Computed values

* Cl⁻ binding to [Fe(H2O)6]³⁺ in water to give [FeCl(H2O)5]²⁺ and H2O: ωB97M-V/C-PCM//B3LYP-D4 with no outer waters (remark: the same calculation in ωB97M-V/SMD missed its lab check) log10 of the binding constant at 25 °C 16.6
* uptake of dissolved CH5N by the aqueous [Cu(H2O)4]⁺ cation to form [Cu(CH5N)(H2O)3]⁺ with loss of one H2O, ligand, in any protonation state: methylamine: r2SCAN-D4/SMD//B3LYP-D4 with 12 explicit outer waters (remark: the same calculation in ωB97M-V/SMD missed its lab check; the method's mean absolute error on like measurements is 1.9 log units) log10 of the binding constant at 25 °C 7.0
* formation of [Ga(C7H6N2)(H2O)5]³⁺ from [Ga(H2O)6]³⁺ and C7H6N2 in water with loss of H2O, ligand, in any protonation state: benzimidazole: ωB97M-V/C-PCM//B3LYP-D4 with no outer waters (remark: the same calculation in ωB97M-V/SMD missed its lab check) log10 of the binding constant at 25 °C 7.5
* the aqueous equilibrium [Pb(H2O)6]²⁺ + H3SiO4⁻ ⇌ [Pb(H3SiO4)(H2O)3]⁺ + 3 H2O, ligand, in any protonation state: silicate: ωB97M-V/SMD//B3LYP-D4 with 12 explicit outer waters (remark: this method missed its lab check; the method's mean absolute error on like measurements is 1.8 log units) log10 of the binding constant at 25 °C 4.3, standard Gibbs energy of reaction at 25 °C -24.6 kJ/mol